Computed values

Crystal & Case & Theory & Remark & Quadrupole coupling C_Q of ¹⁷O [MHz] \\
\hline
amorphous 2:3:1 indium-gallium-zinc oxide & O atom (bonded to 2 Ga and 1 Zn; 3.91 Å from the defect) at interstitial H (charge +1; as a hydroxyl; nearest metals Zn at 2.5 Å, Ga at 2.6 Å, In at 2.6 Å, In at 2.7 Å and In at 2.7 Å) & LAK on r²SCAN geometries & such values missed their lab check; a learned potential made the glass & 5.00 \\
a-GaZnO (Ga:Zn = 5:1) & O atom (bonded to 2 Ga and 1 Zn; 2.57 Å from the defect) at an O vacancy with two H 2.7 and 4.2 Å away (charge +2; as one H on metal and a hydroxyl; the missing O was bonded to 3 Ga; the metals nearest to the vacant site are Ga at 2.0 Å, Ga at 2.1 Å, Ga at 2.4 Å, Ga at 2.8 Å and Ga at 3.4 Å) & HSE06 on r²SCAN geometries & such values missed their lab check; a learned potential made the glass & -5.51 \\
amorphous In-Zn oxide (In:Zn = 1:1) & O atom (bonded to 1 In and 3 Zn; 2.69 Å from the defect) at an O vacancy with one H 2.0 Å away (charge -1; as H on metal; the missing O was bonded to 3 In and 1 Zn; the metals nearest to the vacant site are Zn at 1.5 Å, In at 2.0 Å, In at 2.3 Å, In at 2.8 Å and In at 3.0 Å) & LAK on r²SCAN geometries & such values missed their lab check; a learned potential made the glass; it may ionize in a larger cell; metals trap two of the electrons, and in HSE06 such forms are almost never as stable as charge +1 & -0.93 \\
amorphous 3:1:1 indium-gallium-zinc oxide & O atom (bonded to 2 In, 1 Ga and 1 Zn; 3.04 Å from the defect) at an O vacancy (charge 0; the missing O was bonded to 1 In and 2 Ga; nearest metals In at 1.4 Å, Ga at 1.8 Å, Ga at 2.3 Å, In at 3.5 Å and In at 3.5 Å) & LAK on r²SCAN geometries & such values missed their lab check; a learned potential made the glass; it may ionize in a larger cell & -2.22 \\